First-principles data

Crystal; Space group; Case; Theory; Work of adhesion to Cu(001) from a machine-learning potential (structure relaxed with the potential, not with DFT) [J/m^2]
ordered IrGa0.5Al0.5; P4/mmm; partner: Cu(001), face: (0 0 1); a learned potential, on a structure that it relaxed and DFT didn't; 2.85